With MACE-MPA-0 (machine-learned potential), we obtain for orthorhombic ordered Ta$_{0.125}$Nb$_{0.875}$P [Fmm2, orthorhombic] a modulus of rigidity (Hill average) of 114.3 GPa, a Young's modulus (Voigt–Reuss–Hill average) of 287.3 GPa, a Poisson's ratio (Voigt–Reuss–Hill average) of 0.257, a longitudinal sound speed in the polycrystalline material of 6.955 km/s, a shear sound speed (polycrystalline) of 3.976 km/s and an elastic Debye temperature θ$_D$ of 527.6 K.
Calculations on rhombohedral ordered Sn$_{0.25}$Ge$_{0.75}$ [R3m, rhombohedral] (biaxial ε$_∥$ = +2%, (11$\bar{2}$0) plane) with PBEsol yield a c of 20.90 Å, a mass per unit volume of 5.272 g/cm³, an average distance from each atom to its closest neighbor of 2.534 Å, a shortest Sn–X distance (X in the first shell) of 2.613 Å, a distance from Sn to its farthest first-shell neighbor of 2.686 Å and an out-of-plane strain normal to (11$\bar{2}$0) of -1.129 %.
With PBE+D3(BJ), we obtain for tetragonal copper(I) chloride (CuCl) [I4$_1$/amd, tetragonal] a unit-cell edge length a of 6.084 Å, a c of 8.758 Å, a mass per unit volume of 4.056 g/cm³, an average distance from each atom to its closest neighbor of 2.145 Å and a shortest Cu nearest-neighbor distance of 2.145 Å. In experiments on CuCl (nantokite, F-43m), the density is 4.14 g/cm³ (measured specific gravity).
With r2SCAN, we obtain for tetragonal ordered Hf$_{0.5}$Zr$_{0.5}$O$_2$ [P$\bar{4}$m2, tetragonal] (biaxial ε$_∥$ = +3%, (100) plane) an average volume per atom of 11.6 Å³ per atom.